Calculated properties

* BaCoPtP2 (I-4m2): vdW-DF2 near-Fermi-level density of states (DOS, window half-width ≈ 0.2 eV) 0.707 states/eV per atom, spin polarization P close to the Fermi level 9.50 %, largest on-site spin moment 1.346 Bohr magnetons
* HfZrN2O (I4mm): PBEsol C33 277.8 GPa, C44 18.71 GPa, polycrystalline Poisson's ratio ν (Hill average) 0.384, isotropic aggregate V_P 5.997 km/s, speed of sound (shear waves, polycrystal) 2.603 km/s, Debye temperature Θ_D from the average sound velocity 338.4 K
* BaMg2S3 (P-3m1): PBE0 calculated smallest valence-to-conduction band gap at the same k-point 3.751 eV
* Sn₂PtS₃Te₃ (P3m1): LDA (VWN) near-Fermi-level density of states (DOS, window half-width ≈ 0.2 eV) 0.295 states/eV per atom